| Formula | Method | Difference dipole moment [D] |
|---|---|---|
| strained hexagonal BN (ε = (0, +1.4)%) with C impurities at (0,0), (1,0) and (1,1) on the boron sublattice and at (0,0), (1,0) and (2,1) on the nitrogen sublattice | r2SCAN Berry phase and orbital centroids | 15.6 |